DFT results

At the DFT (r2SCAN) level, Ni solute at the Σ9(114)[1-10] STGB in bcc Mo (most stable site, one solute atom per 0.84 nm²) shows a shortest Ni–Mo interatomic distance involving the solute of 2.46 Å, a Bader charge of the Ni solute of -0.76 e and a Ni solute Voronoi volume of 13.9 Å³.
At the DFT (r2SCAN) level, nickel at the coincidence-lattice interface of molybdenum (110) with the titanium-terminated (111) face of TiN (most stable site, one solute atom per 0.98 nm², matched at 14:13 surface cells, rotated by 0.8°, TiN strained by 0.2% and -2.7%) (remark: an idealized interface, with no sites tried inside the TiN) shows a shortest Ni–Mo interatomic distance involving the solute of 2.66 Å, a shortest Ni–Ti interatomic distance involving the solute of 2.69 Å, a shortest Ni–N interatomic distance involving the solute of 3.56 Å, a Bader charge of the Ni solute of -0.73 e, a Hirshfeld magnetic moment of the nickel solute of 0.00 Bohr magnetons and a Ni solute Voronoi volume of 15.9 Å³.